Relaxed structures from a DFT study of interstitial N at the 30° Shockley partial in C (Fd-3m)

They can include metastable forms and reference structures, such as a clean host or a free molecule. Learned potentials proposed many of the starting structures, and made any amorphous part.

The defect in the perfect supercell (C576N, charge +1), relaxed in r2SCAN:
577
Lattice="13.0796 -12.3316 0 13.0796 12.3316 0 0 0 10.0687" pbc="T T T"
C 13.078 -10.793 0
C 14.533 -10.277 0
C 10.172 -8.736 0
C 14.531 -8.736 0
C 11.625 -8.223 0
C 15.985 -8.22 0
C 7.268 -6.678 0
C 11.624 -6.682 0
C 15.98 -6.679 0
C 8.72 -6.166 0
C 13.075 -6.168 0
C 17.431 -6.159 0.004
C 8.72 -4.624 0
C 13.07 -4.626 0.001
C 17.384 -4.614 0.018
C 5.817 -4.109 0
C 10.171 -4.112 0
C 14.518 -4.11 0.002
C 18.792 -4.071 0.041
C 5.816 -2.568 0
C 10.17 -2.571 0
C 14.519 -2.567 0.002
C 23.245 -2.594 0.006
C 18.834 -2.528 0.025
C 2.911 -2.054 0
C 7.267 -2.055 0
C 11.622 -2.058 0
C 15.967 -2.048 0.004
C 20.275 -1.974 0.042
C 2.909 -0.512 0
C 7.267 -0.514 0
C 11.625 -0.519 0
C 15.974 -0.507 0.002
C 20.318 -0.466 0.019
C 24.703 -0.52 -0.001
C 4.362 0.003 0
C 8.72 -0.002 0
C 13.077 -0.003 0.001
C 17.425 0.014 0.004
C 21.79 0.005 0.004
C 4.362 1.545 0
C 8.723 1.538 0
C 13.082 1.537 0.001
C 21.796 1.545 0.001
C 17.433 1.551 0.002
C 10.181 2.042 0.002
C 5.816 2.059 -0.001
C 14.534 2.055 0.001
C 18.887 2.067 0.003
C 23.251 2.054 0
C 5.818 3.603 -0.001
C 10.19 3.575 0.005
C 14.539 3.595 0.001
C 18.892 3.604 0.001
C 11.642 4.096 0.003
C 15.991 4.112 0.001
C 20.346 4.114 0.001
C 11.653 5.635 0.005
C 7.287 5.669 0.005
C 15.995 5.653 0.001
C 8.784 6.083 0.046
C 13.101 6.158 0.003
C 17.446 6.168 0
C 13.107 7.7 0.005
C 17.446 7.709 0
C 10.274 8.189 0.047
C 14.55 8.219 0.002
C 14.54 9.762 0
C 13.079 12.328 -0.001
C 8.907 7.577 0.06
C 19.611 -4.622 1.244
C 21.082 -4.117 1.222
C 21.068 -2.561 1.244
C 12.352 -10.279 1.258
C 12.352 -8.737 1.258
C 16.713 -8.733 1.258
C 9.446 -8.221 1.259
C 13.805 -8.223 1.259
C 9.446 -6.68 1.259
C 13.802 -6.682 1.259
C 18.166 -6.676 1.257
C 6.543 -6.164 1.259
C 10.898 -6.167 1.259
C 15.253 -6.166 1.26
C 6.543 -4.623 1.259
C 10.896 -4.626 1.259
C 15.24 -4.623 1.266
C 7.994 -4.11 1.258
C 12.346 -4.113 1.26
C 16.68 -4.104 1.272
C 3.638 -2.567 1.259
C 7.993 -2.569 1.258
C 12.347 -2.572 1.259
C 16.687 -2.56 1.268
C 5.09 -2.053 1.258
C 9.445 -2.057 1.259
C 13.797 -2.056 1.26
C 22.524 -2.06 1.256
C 18.132 -2.032 1.275
C 0.728 -0.515 1.258
C 5.088 -0.512 1.258
C 9.446 -0.517 1.259
C 13.801 -0.515 1.26
C 18.148 -0.495 1.268
C 22.523 -0.515 1.258
C 2.182 0.001 1.258
C 6.541 0.001 1.258
C 10.9 -0.006 1.259
C 15.252 0.003 1.26
C 19.602 0.027 1.273
C 23.978 -0.003 1.258
C 2.181 1.542 1.258
C 6.542 1.542 1.258
C 10.905 1.531 1.26
C 15.258 1.543 1.26
C 23.978 1.539 1.258
C 19.611 1.558 1.266
C 12.358 2.048 1.26
C 3.635 2.057 1.258
C 7.995 2.053 1.258
C 16.71 2.061 1.26
C 21.07 2.06 1.261
C 8.001 3.593 1.26
C 12.364 3.587 1.261
C 16.715 3.601 1.26
C 21.073 3.599 1.259
C 5.089 4.114 1.258
C 9.467 4.079 1.273
C 13.816 4.106 1.26
C 18.168 4.116 1.26
C 9.483 5.599 1.286
C 13.822 5.647 1.261
C 18.171 5.655 1.259
C 10.934 6.143 1.272
C 6.543 6.17 1.256
C 15.271 6.165 1.26
C 10.964 7.692 1.286
C 15.273 7.707 1.26
C 12.392 8.213 1.274
C 16.722 8.223 1.259
C 12.36 9.757 1.261
C 13.812 10.276 1.258
C 13.079 -10.792 2.517
C 14.533 -10.277 2.517
C 10.172 -8.736 2.517
C 14.532 -8.735 2.517
C 11.625 -8.223 2.517
C 15.986 -8.22 2.517
C 7.268 -6.678 2.517
C 11.624 -6.682 2.517
C 15.984 -6.679 2.517
C 8.72 -6.166 2.517
C 13.076 -6.168 2.518
C 17.438 -6.163 2.517
C 8.719 -4.625 2.517
C 13.071 -4.626 2.519
C 17.432 -4.622 2.518
C 5.818 -4.109 2.517
C 10.17 -4.112 2.517
C 14.52 -4.111 2.521
C 18.891 -4.105 2.516
C 5.816 -2.567 2.517
C 10.17 -2.571 2.517
C 14.521 -2.568 2.52
C 18.883 -2.563 2.518
C 23.255 -2.575 2.517
C 2.911 -2.053 2.517
C 7.267 -2.055 2.517
C 11.622 -2.059 2.517
C 20.34 -2.056 2.517
C 15.97 -2.05 2.522
C 2.909 -0.512 2.517
C 7.267 -0.514 2.517
C 11.625 -0.52 2.517
C 15.976 -0.509 2.52
C 20.341 -0.509 2.518
C 24.706 -0.517 2.517
C 0.001 -0.001 2.517
C 4.362 0.002 2.517
C 8.72 -0.003 2.517
C 13.077 -0.003 2.518
C 17.428 0.011 2.522
C 21.797 -0.001 2.518
C 4.361 1.543 2.517
C 8.723 1.537 2.518
C 13.082 1.536 2.518
C 21.798 1.542 2.518
C 17.434 1.55 2.52
C 10.18 2.041 2.521
C 5.815 2.057 2.517
C 14.534 2.054 2.518
C 18.888 2.066 2.521
C 23.252 2.054 2.517
C 5.816 3.599 2.517
C 10.187 3.575 2.524
C 14.54 3.594 2.518
C 18.893 3.604 2.519
C 7.271 4.11 2.517
C 11.64 4.097 2.522
C 15.991 4.113 2.518
C 20.347 4.113 2.518
C 11.649 5.637 2.524
C 7.273 5.652 2.517
C 15.996 5.653 2.518
C 8.733 6.151 2.518
C 13.099 6.159 2.522
C 17.446 6.169 2.517
C 8.734 7.698 2.508
C 13.107 7.703 2.524
C 17.448 7.71 2.517
C 10.192 8.214 2.519
C 14.551 8.22 2.522
C 14.54 9.762 2.518
C 11.63 10.273 2.517
C 12.353 -10.278 3.776
C 12.352 -8.737 3.776
C 16.714 -8.734 3.776
C 9.446 -8.222 3.776
C 13.805 -8.222 3.776
C 9.446 -6.681 3.776
C 13.803 -6.681 3.776
C 18.167 -6.678 3.776
C 6.543 -6.164 3.776
C 10.898 -6.168 3.776
C 15.256 -6.166 3.776
C 6.543 -4.623 3.776
C 10.895 -4.626 3.776
C 15.252 -4.625 3.776
C 19.622 -4.623 3.776
C 7.994 -4.11 3.776
C 12.345 -4.113 3.776
C 16.706 -4.108 3.776
C 21.077 -4.114 3.776
C 3.638 -2.567 3.776
C 7.993 -2.569 3.776
C 12.346 -2.572 3.776
C 16.703 -2.566 3.776
C 21.073 -2.572 3.776
C 5.09 -2.053 3.776
C 9.444 -2.057 3.776
C 13.796 -2.056 3.776
C 18.157 -2.05 3.776
C 22.527 -2.059 3.776
C 0.728 -0.514 3.776
C 5.088 -0.512 3.776
C 9.446 -0.517 3.776
C 13.8 -0.515 3.776
C 18.159 -0.507 3.776
C 22.525 -0.516 3.776
C 2.182 0.001 3.776
C 6.541 0.001 3.776
C 10.9 -0.008 3.776
C 15.251 0.004 3.776
C 19.614 0.004 3.776
C 23.979 -0.003 3.776
C 2.181 1.542 3.776
C 6.541 1.542 3.776
C 10.905 1.528 3.776
C 15.258 1.544 3.776
C 19.617 1.547 3.776
C 23.979 1.539 3.776
C 12.358 2.046 3.776
C 3.635 2.057 3.776
C 7.995 2.053 3.776
C 16.71 2.062 3.776
C 21.072 2.057 3.776
C 7.998 3.594 3.776
C 12.365 3.585 3.776
C 16.715 3.601 3.776
C 21.073 3.598 3.776
C 5.088 4.112 3.776
C 9.456 4.098 3.776
C 13.817 4.105 3.776
C 18.168 4.117 3.776
C 9.459 5.643 3.776
C 13.823 5.647 3.776
C 18.171 5.656 3.776
C 6.544 6.167 3.776
C 10.915 6.156 3.776
C 15.273 6.165 3.776
C 10.913 7.7 3.776
C 15.277 7.708 3.776
C 12.369 8.218 3.776
C 16.724 8.223 3.776
C 12.358 9.76 3.776
C 13.811 10.276 3.776
C 13.079 -10.792 5.035
C 14.533 -10.277 5.035
C 10.172 -8.736 5.034
C 14.532 -8.735 5.034
C 11.625 -8.223 5.034
C 15.986 -8.22 5.034
C 7.268 -6.678 5.034
C 11.624 -6.682 5.034
C 15.984 -6.679 5.034
C 8.72 -6.166 5.034
C 13.075 -6.168 5.034
C 17.438 -6.164 5.034
C 8.719 -4.625 5.034
C 13.071 -4.626 5.032
C 17.432 -4.622 5.033
C 5.818 -4.109 5.035
C 10.17 -4.112 5.034
C 14.52 -4.111 5.03
C 18.89 -4.105 5.035
C 5.816 -2.567 5.034
C 10.17 -2.571 5.034
C 14.521 -2.568 5.031
C 18.883 -2.563 5.034
C 23.255 -2.575 5.035
C 2.911 -2.053 5.034
C 7.267 -2.055 5.034
C 11.622 -2.059 5.034
C 20.34 -2.056 5.035
C 15.97 -2.05 5.029
C 2.909 -0.512 5.035
C 7.267 -0.514 5.034
C 11.625 -0.52 5.034
C 15.976 -0.509 5.031
C 20.341 -0.509 5.034
C 24.706 -0.517 5.035
C 0.001 -0.001 5.035
C 4.362 0.002 5.035
C 8.72 -0.003 5.034
C 13.077 -0.003 5.034
C 17.428 0.011 5.029
C 21.797 -0.001 5.034
C 4.361 1.543 5.035
C 8.723 1.537 5.034
C 13.082 1.536 5.034
C 21.798 1.542 5.034
C 17.434 1.55 5.031
C 10.18 2.041 5.03
C 5.815 2.057 5.035
C 14.534 2.054 5.034
C 18.888 2.066 5.031
C 23.252 2.054 5.034
C 5.816 3.599 5.035
C 10.187 3.575 5.027
C 14.54 3.594 5.034
C 18.893 3.604 5.032
C 7.271 4.11 5.035
C 11.64 4.097 5.03
C 15.991 4.113 5.034
C 20.347 4.113 5.034
C 11.649 5.637 5.028
C 7.272 5.652 5.034
C 15.996 5.653 5.034
C 8.733 6.151 5.033
C 13.099 6.159 5.03
C 17.446 6.169 5.034
C 8.734 7.697 5.044
C 13.106 7.703 5.027
C 17.448 7.71 5.034
C 10.192 8.214 5.033
C 14.551 8.22 5.03
C 14.54 9.762 5.034
C 11.63 10.273 5.035
C 12.352 -10.279 6.293
C 12.352 -8.737 6.293
C 16.713 -8.733 6.293
C 9.446 -8.221 6.293
C 13.805 -8.223 6.293
C 9.446 -6.68 6.293
C 13.802 -6.682 6.292
C 18.166 -6.676 6.294
C 6.543 -6.164 6.293
C 10.898 -6.167 6.293
C 15.253 -6.166 6.291
C 6.543 -4.623 6.293
C 10.896 -4.626 6.293
C 15.24 -4.623 6.286
C 19.61 -4.623 6.307
C 7.994 -4.11 6.293
C 12.346 -4.113 6.292
C 16.68 -4.104 6.279
C 21.082 -4.117 6.329
C 3.638 -2.567 6.293
C 7.993 -2.569 6.293
C 12.347 -2.572 6.292
C 16.687 -2.56 6.284
C 21.068 -2.562 6.308
C 5.089 -2.053 6.293
C 9.445 -2.057 6.293
C 13.797 -2.056 6.291
C 22.524 -2.06 6.296
C 18.132 -2.032 6.276
C 0.728 -0.515 6.293
C 5.088 -0.512 6.293
C 9.446 -0.517 6.293
C 13.801 -0.515 6.292
C 18.148 -0.495 6.284
C 22.523 -0.515 6.294
C 2.182 0.001 6.293
C 6.541 0.001 6.293
C 10.9 -0.006 6.292
C 15.252 0.003 6.291
C 19.602 0.026 6.279
C 23.978 -0.004 6.294
C 2.181 1.542 6.293
C 6.542 1.542 6.293
C 10.905 1.531 6.291
C 15.258 1.543 6.292
C 23.978 1.539 6.293
C 19.611 1.558 6.286
C 12.358 2.048 6.292
C 3.635 2.057 6.293
C 7.995 2.053 6.293
C 16.71 2.061 6.291
C 21.07 2.059 6.291
C 8.001 3.593 6.291
C 12.364 3.586 6.29
C 16.715 3.601 6.292
C 21.073 3.599 6.292
C 5.089 4.114 6.294
C 9.467 4.079 6.278
C 13.816 4.106 6.291
C 18.168 4.116 6.292
C 9.483 5.598 6.265
C 13.822 5.647 6.29
C 18.171 5.655 6.293
C 10.934 6.143 6.279
C 6.543 6.17 6.295
C 15.271 6.165 6.292
C 10.963 7.691 6.265
C 15.273 7.707 6.291
C 12.392 8.213 6.278
C 16.722 8.223 6.292
C 12.36 9.757 6.291
C 13.812 10.276 6.293
C 17.431 -6.159 7.548
C 17.384 -4.614 7.533
C 14.518 -4.11 7.549
C 18.792 -4.071 7.51
C 14.519 -2.567 7.55
C 23.245 -2.594 7.546
C 18.834 -2.528 7.527
C 15.967 -2.048 7.548
C 20.275 -1.975 7.51
C 15.974 -0.507 7.55
C 20.318 -0.467 7.534
C 17.425 0.014 7.548
C 21.79 0.005 7.548
C 17.433 1.551 7.55
C 10.181 2.042 7.55
C 18.887 2.067 7.549
C 10.19 3.575 7.547
C 11.642 4.096 7.548
C 11.653 5.634 7.546
C 7.287 5.668 7.546
C 8.784 6.082 7.505
C 13.101 6.158 7.549
C 8.906 7.575 7.492
C 13.107 7.7 7.547
C 10.274 8.188 7.505
C 14.55 8.219 7.55
C 13.078 -10.793 7.552
C 14.533 -10.277 7.552
C 10.172 -8.736 7.552
C 14.531 -8.736 7.552
C 11.625 -8.223 7.551
C 15.985 -8.22 7.551
C 7.268 -6.678 7.551
C 11.624 -6.682 7.551
C 15.98 -6.679 7.551
C 8.72 -6.166 7.551
C 13.075 -6.168 7.551
C 8.72 -4.624 7.551
C 13.07 -4.626 7.55
C 5.817 -4.109 7.551
C 10.171 -4.112 7.551
C 5.816 -2.568 7.551
C 10.17 -2.571 7.551
C 2.911 -2.054 7.551
C 7.267 -2.055 7.552
C 11.622 -2.058 7.551
C 2.909 -0.512 7.552
C 7.267 -0.514 7.552
C 11.625 -0.519 7.551
C 24.703 -0.52 7.553
C 4.362 0.002 7.552
C 8.72 -0.002 7.551
C 13.077 -0.003 7.551
C 4.362 1.545 7.552
C 8.723 1.538 7.551
C 13.082 1.537 7.551
C 21.796 1.545 7.551
C 5.816 2.059 7.552
C 14.534 2.055 7.551
C 23.251 2.054 7.551
C 5.818 3.603 7.552
C 14.539 3.595 7.551
C 18.892 3.604 7.55
C 7.274 4.116 7.554
C 15.991 4.112 7.551
C 20.346 4.114 7.551
C 15.995 5.653 7.551
C 17.446 6.168 7.551
C 17.446 7.709 7.551
C 14.54 9.762 7.551
C 11.625 10.268 7.555
C 13.079 12.328 7.552
C 12.351 -10.28 8.81
C 12.351 -8.738 8.81
C 16.714 -8.73 8.81
C 9.446 -8.221 8.81
C 13.804 -8.223 8.81
C 9.446 -6.68 8.81
C 13.801 -6.681 8.81
C 18.168 -6.665 8.81
C 6.543 -6.164 8.81
C 10.898 -6.167 8.81
C 15.252 -6.165 8.81
C 19.633 -6.122 8.81
C 6.543 -4.623 8.81
C 10.896 -4.626 8.81
C 15.238 -4.622 8.81
C 19.421 -4.553 8.809
C 7.994 -4.11 8.81
C 12.346 -4.112 8.81
C 16.677 -4.101 8.81
C 20.586 -3.767 8.811
C 3.638 -2.567 8.81
C 7.993 -2.569 8.81
C 12.347 -2.571 8.81
C 16.685 -2.558 8.81
C 20.939 -2.407 8.811
C 5.09 -2.053 8.81
C 9.445 -2.057 8.81
C 13.796 -2.055 8.81
C 22.489 -2.083 8.81
C 18.127 -2.029 8.81
C 0.728 -0.515 8.81
C 5.089 -0.512 8.81
C 9.446 -0.516 8.81
C 13.801 -0.515 8.81
C 18.145 -0.493 8.81
C 22.513 -0.522 8.81
C 2.182 0.001 8.81
C 6.541 0.001 8.81
C 10.9 -0.006 8.81
C 15.252 0.004 8.81
C 19.598 0.029 8.81
C 23.973 -0.008 8.81
C 2.181 1.543 8.81
C 6.543 1.543 8.81
C 10.905 1.532 8.81
C 15.258 1.544 8.81
C 23.975 1.537 8.81
C 19.61 1.559 8.81
C 12.358 2.048 8.81
C 3.636 2.059 8.81
C 7.997 2.053 8.81
C 16.709 2.062 8.81
C 21.069 2.06 8.81
C 8.003 3.595 8.81
C 12.365 3.587 8.81
C 16.715 3.601 8.81
C 21.072 3.6 8.81
C 5.091 4.12 8.81
C 9.47 4.081 8.81
C 13.816 4.106 8.81
C 18.167 4.116 8.81
C 9.492 5.6 8.81
C 13.822 5.646 8.81
C 18.17 5.655 8.81
C 10.938 6.14 8.81
C 15.271 6.165 8.81
C 10.965 7.683 8.81
C 15.273 7.707 8.81
N 8.535 7.841 8.81
C 12.39 8.21 8.81
C 16.721 8.223 8.81
C 12.359 9.755 8.81
C 13.811 10.275 8.81
C 7.274 4.116 10.066
C 11.625 10.268 10.066
